Simulation summary

r²SCAN+U gives the (110) surface of ScZrMoO6 (space group P42nm) (ending in O over 2 O) an occupied surface-state energy relative to the VBM of 0.51 eV and a half the trace of the surface stress tensor (tensile positive) of 1.0 N/m.
r²SCAN gives tellurium dioxide (100) (space group C2, No. 5) (O termination above Te) an occupied surface-state energy relative to the VBM of 0.23 eV and a half the trace of the surface stress tensor (tensile positive) of 0.7 N/m.